*AlCl2 → *AlCl + *Cl on the Al/Sc-terminated Al3Sc(111) facet; RPBE//rev-vdW-DF2 (remark: this method puts whole depositions too far uphill); reaction energy with each species adsorbed separately -0.08 eV
the reaction 2 NH* → NH2* + N* on Hf/N-terminated HfN(100); optB88-vdW//rev-vdW-DF2 (remark: not checked against measurements; the program warned about an electronic state); reaction energy with each species adsorbed separately 0.39 eV
Ca–Rb pair (neutral atoms, isolated), lowest-energy electronic solution found, vs. two non-interacting atoms; scalar-relativistic MP2 (remark: not checked against measurements); interaction potential at an internuclear distance of 0.9 Å 213.0 eV; interaction potential at an internuclear distance of 1 Å 143.1 eV; interaction potential at an internuclear distance of 1.1 Å 99.95 eV; interaction potential at an internuclear distance of 1.2 Å 70.93 eV; interaction potential at an internuclear distance of 1.3 Å 50.62 eV; interaction potential at an internuclear distance of 1.4 Å 36.69 eV
a-InGaZnO4 (cooling rate 3 K/ps), In atom (bonded to 5 O; to 6 O without the defect; 2.51 Å from the defect) at an O vacancy (charge +2; the missing O was bonded to 1 In, 1 Ga and 2 Zn; nearest metals Zn at 2.2 Å, In at 2.5 Å, Ga at 2.7 Å, Zn at 3.0 Å and In at 3.5 Å); DFT-r2SCAN (remark: such values missed their lab check, which had only other elements; a learned potential made the glass; includes a lasting rearrangement of the glass); ¹¹⁵In NQCC (C_Q) -346 MHz; electric field gradient asymmetry parameter 0.25
*CH3C(O)NCH + *O → *CH3C(O)NC + *OH on Rh(111); harmonic transition-state theory on optB88-vdW//rev-vdW-DF2 (remark: the same calculation in rev-vdW-DF2 missed its lab check on barriers); 200 °C forward rate constant per site at unit coverages, log10(k/s⁻¹) -1.2; 300 °C forward rate constant per site at unit coverages, log10(k/s⁻¹) 1.5; 400 °C forward rate constant per site at unit coverages, log10(k/s⁻¹) 3.4; log10 of the backward rate constant in site⁻¹ s⁻¹ at 300 °C and unit coverages -0.3
bare C54-TiSi2(001), C atom (bonded to 2 F and C) of intact adsorbed hexafluorobutadiene, coverage 0.64 per nm²; PBEsol ΔSCF on r²SCAN+rVV10 geometries (remark: its lab check passed, but had no case like this; the thin slab distorts; the surface is metastable, as it has a lower form; at best metastable, as a reacted form is lower); Fermi-referenced C 1s XPS binding energy calibrated to a single measured peak 289.01 eV
4H-SiC, Bi at the C position, 4H structure, h site of the C sublattice, defect charge +1, scattering by free carriers omitted, mean over directions; PBEsol (partly with r²SCAN force constants) + T-matrix and Boltzmann transport (remark: the same calculation in r2SCAN missed its lab check on dopants that give free carriers; the defect's scattering is probably a little low; from a small supercell, whose images affect the defect strongly); defect concentration nd that lowers κL by 10% at 300 K 1.4e+18 cm⁻³; defect concentration nd that lowers κL by 50% at 300 K 2.6e+19 cm⁻³
polar orthorhombic (Pca21) ZrO2 with Ti on 6.25% of the cation sites, stress-free, one quasi-random Zr30Ti2O64 cell, uniform polarization reversal with oxygen crossing the cation planes, through Pbcm; r²SCAN+rVV10; V‡ per cation site 32.77 Å3; calculated energy gap (at the transition state) 3.6 eV
gas-phase ion-pair formation e⁻ + Ti(NMe2)2(OH) → Ti(NMe2)(OH)⁺ + NMe2⁻ + e⁻; ωB97M-V//ωB97X-D3(BJ) (remark: not checked against measurements); thermochemical onset at 0 K 9.17 eV
Si(OH)2F-OSi(OH)3 + 2 HF reaction (aqueous, Si-O cleavage, SiO2 cluster model), associative alternative to the most favorable pathway found, 1 M etchant as a preformed complex, 3 added explicit waters; r²SCAN-D4/SMD//B3LYP-D4 (remark: this method missed its lab check); maximum Gibbs energy rise from the reactants or any minimum to a later transition state at 25 °C 37.5 kJ mol⁻¹
an intermediate of the gas-phase ligand exchange SnCl2 + BH3 → SnHCl + BH2Cl, singlet, with both the old and the new bonds; ωB97X-D3(BJ); entropy change from the isolated reactants at 298 K and 1 bar -137.8 J/(mol K); Sn–B distance for the extra bond between the two reactants 2.74 angstrom; MBO(Sn–B) for the additional bond between reactants 1 and 2 0.17; net charge of the first reactant fragment from Hirshfeld population analysis 0.21 e
dissociation of adsorbed SiH2N(CH3)2 into SiHN(CH3)2* and H* on Si-terminated Mo3Si(110); RPBE//rev-vdW-DF2 (remark: not checked against measurements); reaction energy with each species adsorbed separately 0.46 eV
OH⁻-mediated Sn–O bond scission in the SnO2 model cluster Sn(OH)3-OSn(OH)3 in water, with 6 extra water molecules treated explicitly, 1 mol L⁻¹ etchant, via hydrolysis; r²SCAN-D4/SMD//B3LYP-D4 (remark: this method missed its lab check; in ωB97M-V/SMD it lies below a neighboring minimum, so is no barrier from that side; includes the metal's uptake of water; the metal may hold too few waters; forms with a further bridge, which can be much lower, were left out); transition-state Gibbs energy with respect to the separated reactants (Sn–O scission, 25 °C) -136.7 kJ mol⁻¹
HF-facilitated reaction of water with Si(SiH3)2(OH)-SiH3 (a silicon cluster model) that breaks the Si–Si bond in aqueous solution, associative attack at 1 molar etchant, with 3 more water molecules included explicitly; ωB97M-V/SMD//B3LYP-D4 (remark: this method missed its lab check); maximum Gibbs energy rise from the reactants or any minimum to a later transition state at 25 °C 125.6 kJ mol⁻¹; log10 of the per-bond transition state theory rate in s⁻¹ at 25 °C in 1 M etchant -9.2; log k2 (Eyring, per bond, k2 in M⁻¹ s⁻¹, 25 °C, infinite dilution) -9.2
amorphous ternary oxide containing indium and zinc in a mole ratio of 1 to 1, O atom (bonded to 1 In and 2 Zn; 2.93 Å from the defect) at an O vacancy holding one H (charge -1; as H on metal; the missing O was bonded to 2 In and 1 Zn; nearest metals In at 1.9 Å, Zn at 2.1 Å, In at 2.2 Å, In at 3.2 Å and Zn at 3.6 Å); DFT-r2SCAN (remark: not checked against measurements; a learned potential made the glass; the structure isn't a minimum in HSE06; it may ionize in a larger cell; metals trap two of the electrons, and in HSE06 such forms are almost never as stable as charge +1; without the cell's charged background, about 0.2 eV higher per unit of positive charge; with the core hole its sign may differ); initial-state contribution to the O 1s binding energy shift from the average over O atoms in the defect-free film -0.30 eV; initial-state O 1s core-level binding energy shift relative to the same atom in the defect-free structure 0.05 eV
alpha-cristobalite SiO2 (101) surface carrying 4.9 × 10¹⁴ single silanols/cm², band of the antisymmetric deformation of CH3 bonded to N (mixed with the umbrella of CH3 bonded to N; 8 modes per cell) at the reacting site after the step O-H* + SiMe2(NMe2)2 → O-SiMe(NMe2)2* + CH4, computational cell 1.6 nm² in area; r²SCAN+rVV10 (remark: not checked against measurements; the product may have lower forms); per-cell infrared absorption intensity for light polarized normal to the surface 21 km/mol
the reaction H2* → 2 H* on Mo(111); RPBE//rev-vdW-DF2 (remark: not checked against measurements); reaction energy with each species adsorbed separately -0.90 eV
O vacancy plus added H and F near the interface between amorphous Al2O3 and the amorphous InGaZn4O7 beneath it, in the amorphous Al2O3, 0.2 Å away from interface 1; HISS (remark: one site in one model; a nearby site is lower; a lower state of another sort isn't counted; a lower structure may be missing; not checked against measurements); passivation reaction energy (exothermic negative), chemical potentials from H2 and F2 molecules, Fermi level at midgap of amorphous InGaZn4O7 -5.19 eV; passivation reaction energy (negative if exothermic) from HF (Fermi level at mid-gap of amorphous InGaZn4O7) -2.15 eV
the gas-phase reaction CoCp(CO) + Si(CH3)(OSiH3)3 → Co(Si(OSiH3)3)(CH3)Cp(CO), second reactant: a molecular model of a methyl; surface modeled: a low-k organosilicate; r²SCAN-D4//ωB97X-D3(BJ) (remark: not checked against measurements; a species has a lower, rearranged form; a species is a high-lying singlet, not what would really form); enthalpy of reaction at 298 K -47.7 kJ mol⁻¹
gaseous TaCl3(StBu), name: (tert-butanethiolato)trichlorotantalum; ωB97M-V//ωB97X-D3(BJ) (remark: not checked against measurements); AEA 1.63 eV
model ruthenium native oxide, disordered RuO2 on Ru(0001), OH density 3.8 per nm², reaction O-H* + MoOCl4 → O-MoOCl3* + HCl, 1.57 nm² supercell, gas pressure 10 Pa; transition-state theory on rev-vdW-DF2//r²SCAN+rVV10 (remark: this method missed its lab check on sticking probabilities; includes a rearrangement of the surface; its electronic state is in doubt; one patch of a glass that a learned potential made; other bonds change too; with estimated vibrations); Arrhenius Ea of the reaction from the adsorbed state at 250 °C 0.74 eV; log10 of the rate constant from the adsorbed state in s⁻¹ at 250 °C 5.9
CH2CHC adsorbed on Ru/Si-terminated CsCl-type RuSi(110); rev-vdW-DF2; nearest surface Si distance from adsorbate C 1.83 angstrom; nearest surface Ru distance from adsorbate C 2.06 angstrom; longest C-C bond length in the adsorbate 1.43 angstrom; r_max(C–H), adsorbate-internal bonds 1.10 angstrom
a bilayer of α-In2Se3 (fourfold side up) on α-In2Se3 (fourfold side down) sliding from AbBcA BaCcB to AbBcA CbAaC stacking, under a vertical pressure of 1 GPa, sites lettered from the bottom, anions in capitals; r²SCAN+rVV10 (remark: not checked against measurements; a layer's own planes slip at some shifts, so it may keep its form only by symmetry); a (fixed at the monolayer value) 4.028 angstrom; electrostatic potential step change (top − bottom, in vacuum) -53.1 mV; half the magnitude of the change in 2D out-of-plane polarization on switching 0.235 pC/m; peak shear stress between the layers 520 MPa
an antiparallel bilayer of WSe2 in AbA BaB stacking, sites lettered from the bottom, anions in capitals; optB86b-vdW (remark: not checked against measurements); VBM relative to the vacuum level above -5.200 eV; vacuum-aligned CBM (top-side vacuum reference) -3.854 eV
gaseous SF4, name: sulfur tetrafluoride; CCSD(T)//ωB97X-D3(BJ) (remark: not checked against measurements); first vertical ionization energy 12.87 eV; VDE of the anion 4.09 eV
elementary step Al(CH3)2BrCl* + * → Al(CH3)BrCl* + CH3* on Al-terminated Al3Ti(110); r²SCAN+rVV10//rev-vdW-DF2 (remark: the same calculation in rev-vdW-DF2 missed its lab check); transition-state energy relative to the adsorbed reactant 0.91 eV
the reaction NH3* → NH2* + H* on Si-terminated tetragonal MoSi2(112); optB88-vdW//rev-vdW-DF2 (remark: the same calculation in rev-vdW-DF2 missed its lab check); transition-state energy relative to the adsorbed reactant 0.87 eV; energy of the activated complex relative to the reactant in the gas phase -0.05 eV
wurtzite Al0.75Sc0.25N doped with 8.33% Ga on the cation sites, biaxially strained (+2%) (0001) film, single Al32Sc12Ga4N48 SQS, coherent polarization reversal through the layered hexagonal phase; r²SCAN+rVV10; V‡ per cation site 20.67 Å3; c/a ratio at the transition state 1.343; calculated energy gap (at the transition state) 2.1 eV
SrIrIn2 (Cmcm), r2SCAN structure, axes a < c < b; PBEsol + Boltzmann transport with a constant mean free path (remark: the same calculation in r2SCAN missed its lab check; the mean Hall coefficient's sign depends on the scattering that is assumed; so anisotropic that a polycrystal's value can lie far from the mean); initial slope dρ_H/dB of the ordinary Hall resistivity for B ∥ a at 295 K (negative if electron-like) -4.84 ×10⁻¹⁰ m³/C; ordinary low-field Hall coefficient RH for B ∥ b at 295 K (negative for electrons) 0.840 ×10⁻¹⁰ m³/C; weak-field ordinary Hall constant at 295 K for a c-axis field (positive if hole-like) 1.74 ×10⁻¹⁰ m³/C; directionally averaged low-field Hall coefficient R0 at T = 295 K -0.752 ×10⁻¹⁰ m³/C
second transition state in the aqueous cleavage of the Si-O bond of Si(CH2NH2)(OH)2-OSiH3 (a cluster model of a low-k film or a silane's monolayer) by F⁻, 3 further explicit waters, etchant at 1 mol/L, associative path; at this point: Si-O breaks; ωB97M-V/SMD//B3LYP-D4; Si-O WBO (bond to leaving group) 0.21; IAO atomic charge at the Si centre 1.83 e; intrinsic atomic orbital (IAO) charge of the departing oxygen -1.04 e
originally adsorbate-free Ge(100) with buckled dimer rows in p(2×2) order, with 7.8 H nm⁻² added by adsorption, periodic surface cell, 1.28 nm² in area; r²SCAN+rVV10 (remark: a rebuilt layer, which a real surface needn't reach); back-bond scission count per cell 1
gaseous IrI2⁺, triplet, cation of: iridium diiodide; ωB97X-D3(BJ) (remark: a ground state's spin is unsure); central atom–ligand distance d(Ir–I) 2.397 angstrom; iodine–iridium–iodine angle 97 deg